RbAuC2N2 (space group R-3), +0.8% biaxial strain in the (0001) plane by revPBE -> calculated minimum vertical band gap 3.752 eV